{"formula": "rhombohedral CH6BF4N3", "sg": "R3m, #160", "case": "at 4 gigapascals", "xc": "GLLB-SC", "CBM effective mass [m₀]": 2.74}